Computed values

| Compound | System | Functional | Remark | Adsorption energy before reaction (negative if bound) [eV] | Reaction energy (from the separated reactants to the separated products) [eV] | Reaction energy (from the separated reactants to the adsorbed products, before desorption) [eV] | Desorption energy of the gaseous product [eV] |
|---|---|---|---|---|---|---|---|
| Si(111), with one H on each top Si atom | etch step (*Si)3Si• + PF5(g) → (*Si)3SiF + PF4(g) (the dangling bond taking F from PF5), 1.15 nm² cell | HSE06-D3(BJ)//r2SCAN+rVV10 with a ωB97M-V cluster correction | not checked against measurements | -0.22 | -0.21 | -0.47 | 0.26 |